First-principles data

[rev-vdW-DF2] a 5-atom Mo cluster on α-cristobalite SiO2(101) with 4.9 Cl per nm², lowest form found, unreacted with the surface (remark: the same calculation in r2SCAN+rVV10 missed its lab check; rests on an intact structure that is metastable against reacting with the surface): average adatom–adatom binding energy per atom of the cluster, isolated-adatom reference (positive = attractive) = 3.22 eV, ΔE for detaching one adatom to infinite separation on the surface = 3.65 eV, excess energy per atom relative to the bulk metal = 3.30 eV, average binding energy per atom of the supported cluster, free-atom reference (positive = bound) = 3.46 eV, binding energy relative to separate adsorbed clusters of 3 and 2 atoms (positive if bound) = 4.79 eV
[r²SCAN+rVV10] Ni 3-atom cluster supported on TiN(111) with a complete O layer occupying the next layer of N sites, lowest-lying isomer found, unreacted with the support (remark: this method missed its lab check; an idealized termination): average adatom–adatom binding energy per atom of the cluster, isolated-adatom reference (positive = attractive) = 0.48 eV, excess energy per atom relative to the bulk metal = 1.86 eV, average binding energy per atom of the supported cluster, free-atom reference (positive = bound) = 2.99 eV
[r²SCAN+rVV10] Sn5 cluster on H-terminated Si(111) (one H per top Si atom), lowest-lying isomer found, unreacted with the support (remark: this method missed its lab check; rests on an intact structure that is metastable against reacting with the surface): average adatom–adatom binding energy per atom of the cluster, isolated-adatom reference (positive = attractive) = 1.77 eV, ΔE for detaching one adatom to infinite separation on the surface = 2.46 eV, average binding energy per atom of the supported cluster, free-atom reference (positive = bound) = 2.57 eV, binding energy relative to separate adsorbed clusters of 3 and 2 atoms (positive if bound) = 3.50 eV